{"formula": "SrBe2MnF8", "sg": "C2/m", "xc": "r²SCAN+U", "average Bader volume per Sr atom [Å³]": 17.5, "average Bader volume per Be atom [Å³]": 1.3, "average Bader volume per Mn atom [Å³]": 10.2, "average Bader volume per F atom [Å³]": 15.4}
{"formula": "LaPt2Al5", "sg": "Immm", "xc": "r²SCAN", "G-modulus [GPa]": 60.2, "elastic modulus (E) [GPa]": 152, "Poisson's ratio σ": 0.26, "density [g/cc]": 7.38, "K [GPa]": 108, "elastic anisotropy index Aᵁ": 0.14}
{"formula": "Ir3GaAl2", "sg": "P4/mmm", "xc": "r²SCAN", "average QTAIM charge of Ir [e]": -1.83, "average QTAIM charge of Ga [e]": 0.90, "average QTAIM charge of Al [e]": 2.29}
{"formula": "Sr3Zn2Ga9", "sg": "Immm", "xc": "r²SCAN", "Fermi-level DOS projected onto Sr 4d orbitals (per eV per Sr atom)": 0.36, "Fermi-level DOS projected onto Zn 3d orbitals (per eV per Zn atom)": 0.010, "Fermi-level DOS projected onto Ga 4s orbitals (per eV per Ga atom)": 0.066, "Fermi-level DOS projected onto Ga 4p orbitals (per eV per Ga atom)": 0.25}
{"formula": "Hf2TiNi9", "sg": "P4/mmm", "xc": "r²SCAN", "Drude plasma frequency [eV]": 2.12, "Fermi-surface rms average of v_F [×10⁵ m/s]": 3.56, "bulk resistivity × electron mean free path [×10⁻¹⁶ Ω m²]": 51.1, "minimum plasma frequency [eV]": 1.59, "maximum plasma energy ħω_p [eV]": 2.34, "best-axis ρλ [×10⁻¹⁶ Ω m²]": 44.5}
{"formula": "Y2Pd4Ga5", "sg": "Fmmm", "xc": "r²SCAN", "ε_2^inter(0.5 eV)": 68, "ε_2^inter(0.75 eV)": 49, "ε_2^inter(1 eV)": 38, "ε_2^inter(1.25 eV)": 31, "ε_2^inter(1.5 eV)": 26, "ε_2^inter(2 eV)": 17}
{"formula": "La4GeSiN", "sg": "Cmcm", "xc": "r²SCAN", "net magnetization [μB per atom]": 0.0}
{"formula": "Rb2SrNpS4", "sg": "P2/m", "xc": "r²SCAN+rVV10", "hole effective mass along [100] [m_0]": 1.0, "m*_h,b [m_0]": 4.6, "out-of-plane hole effective mass (⊥ ab) [m_0]": 12}
{"formula": "CsNa2Hg2F7", "sg": "I4/mmm", "xc": "r²SCAN", "energy offset between the first and second valence bands [eV]": 0.00}
{"formula": "PdTe4", "sg": "Pmna", "xc": "HSE06", "computed energy band gap [eV]": 0.0}
{"formula": "Cr7Se8", "sg": "C2/m", "xc": "r²SCAN", "d_NN(Cr–Se) [Å]": 2.58}
{"formula": "K3Ac2BiS6", "sg": "C2/m", "xc": "r²SCAN+rVV10", "cell volume per atom [Å³ per atom]": 29}
{"formula": "Na2Li3FeO4", "sg": "Pnnm", "xc": "HSE06", "max abs(m) in Fe atomic spheres [μ_B]": 3.74, "max abs(m) in O atomic spheres [μ_B]": 0.20}
{"formula": "CrPd2Ag", "sg": "P4/mmm", "xc": "r²SCAN", "ε′(633 nm)": -7.3, "imaginary part of the dielectric function at 633 nm": 15}
{"formula": "Ni2SnBi", "sg": "Pmmn", "xc": "r²SCAN", "zz component of the Ni electric-field-gradient tensor in its principal axis system [×10²¹ V/m²]": -2.34, "asymmetry parameter of the electric field gradient at Ni": 0.02, "unsigned quadrupole coupling constant (QCC) of Ni [MHz]": 9.15, "highest zero-field quadrupole resonance frequency of the Ni nuclei [MHz]": 4.58, "zz component of the Sn electric-field-gradient tensor in its principal axis system [×10²¹ V/m²]": 10.7, "asymmetry parameter of the electric field gradient at Sn": 0.02}
{"formula": "VAgAu2", "sg": "P4/mmm", "xc": "r²SCAN", "Drude plasma frequency [eV]": 4.55, "Fermi-surface rms average of v_F [×10⁵ m/s]": 5.73, "bulk resistivity × electron mean free path [×10⁻¹⁶ Ω m²]": 14.5, "minimum plasma frequency [eV]": 3.89, "maximum plasma energy ħω_p [eV]": 4.85, "best-axis ρλ [×10⁻¹⁶ Ω m²]": 13.0}
{"formula": "RhZn2Ga", "sg": "P21/m", "xc": "r²SCAN", "incompressibility [GPa]": 137}
{"formula": "K3InC12O12F18", "sg": "P-3", "xc": "r²SCAN shifted to the HSE06 gap", "n_⊥c (λ = 589 nm)": 1.44, "refractive index along the c axis at 589 nm": 1.47}
{"formula": "MnF6", "sg": "P-1", "xc": "r²SCAN+U+rVV10 shifted to the HSE06 gap", "refractive index n (λ → ∞)": 2.12, "high-frequency dielectric constant": 4.50, "refractive index at 589 nm": 2.65, "long-wavelength birefringence": 0.627, "optical birefringence at 589 nm": 1.219, "optical absorption edge at 1 μm⁻¹ (direct transitions only) [eV]": 2.22}
{"formula": "Bi6ZrO8(PO4)2", "sg": "C2", "xc": "r²SCAN shifted to the HSE06 gap + spin-orbit coupling", "optical absorption edge at 1 μm⁻¹ (direct transitions only) [eV]": 3.84, "computed absorption onset energy minus bandgap [eV]": 0.09, "optical absorption edge at 10 μm⁻¹ (direct transitions only) [eV]": 4.51, "absorption coefficient at 589 nm from direct transitions [per μm]": 0.00, "ideal solar cell efficiency η (thickness L = 0.5 μm, direct absorption) [%]": 0.2}
{"formula": "Sc4Rh2PdCu", "sg": "R-3m", "xc": "r²SCAN", "incompressibility [GPa]": 128}
{"formula": "GdPt2Si2", "sg": "P4/nmm", "xc": "r²SCAN", "average Bader volume per Gd atom [Å³]": 16.6, "average Bader volume per Pt atom [Å³]": 23.4, "average Bader volume per Si atom [Å³]": 11.6}
{"formula": "LaIn(AsO4)2", "sg": "I-4", "xc": "r²SCAN", "m*_DOS (electrons) [m_0]": 0.34, "effective density of states in the conduction band at room temperature [cm⁻³]": 5.1e+18, "CB1–CB2 separation [eV]": 3.31, "effective mass of holes [m_0]": 3.7, "hole density-of-states effective mass [m_0]": 5.5, "N_V (300 K) [cm⁻³]": 3.2e+20}
{"formula": "Mn2CoZn", "sg": "P4mm", "xc": "r²SCAN", "worst-axis ρ_0λ [×10⁻¹⁶ Ω m²]": 18.3, "current spin polarisation P [%]": 21}